compound, case, theory, remark, energy of the heaped or upright form less the flat-lying form [eV]
"In_5 supported on Si(100)(2×1)-H, two H per dimer (one on each dimer atom)", unreacted with the surface, r2SCAN+rVV10, "this method missed its lab check; a larger cell may hold a lower, longer shape; rests on an intact structure that is metastable against reacting with the surface; the flat form isn't level", -0.07
2-atom tungsten cluster on the α-cristobalite SiO₂(101) surface functionalized with 4.9 Si-CH₃ groups/nm², unreacted with the surface, r2SCAN+rVV10, this method missed its lab check, -0.09
6-atom Ta nanocluster on the hydroxylated α-Al₂O₃(0001) surface carrying 15.3 bridging OH per nm², unreacted with the surface, GGA-PBEsol, the same calculation in r2SCAN+rVV10 missed its lab check; may include a change of the surface itself; rests on an intact structure that is metastable against reacting with the surface; the flat form isn't level, -3.73
Ag_4 on monolayer h-BN, unreacted with the surface, r2SCAN+rVV10, this method missed its lab check, -0.11
6-atom Cu cluster on the bare TiN(100) surface, unreacted with the surface, RPBE, the same calculation in r2SCAN+rVV10 missed its lab check; the flat form isn't level, -0.51
"a 3-atom Pt cluster on bare WC(0001), ending in W", unreacted with the surface, r2SCAN+rVV10, this method missed its lab check, 2.64
Pt2 cluster adsorbed on monolayer MoS₂, unreacted with the surface, r2SCAN+rVV10, this method missed its lab check, 0.69
3-atom Ag nanocluster on Ru(0001) with O occupying 25% of the hcp hollows in a (2×2) superstructure, unreacted with the surface, RPBE, the same calculation in r2SCAN+rVV10 missed its lab check, 0.36
"a 5-atom Rh cluster on bare cubic TaN(100), distorted", unreacted with the surface, GGA-PBEsol, "the same calculation in r2SCAN+rVV10 missed its lab check; a larger cell may hold a lower, longer shape; rests on an intact structure that is metastable against reacting with the surface; a soft, vacancy-free slab, unlike the real crystal", 0.08
a 5-atom Mn cluster on monolayer WS2, unreacted with the surface, rev-vdW-DF2, the same calculation in r2SCAN+rVV10 missed its lab check; the flat form isn't level, -0.96
adsorbed tungsten cluster of 6 atoms on clean α-MoO₃(010), unreacted with the surface, HSE06+D3(BJ)//r2SCAN+rVV10, "the same calculation in r2SCAN+rVV10 missed its lab check; an atom lies within the surface; rests on an intact structure that is metastable against reacting with the surface; the program warned about an electronic state; the flat form may be barely stable, or a saddle; the flat form isn't level", -2.80
a 6-atom Ru cluster on monolayer 1T-PtSe2, unreacted with the surface, GGA-PBEsol, the same calculation in r2SCAN+rVV10 missed its lab check; rests on an intact structure that is metastable against reacting with the surface; the flat form isn't level, -1.76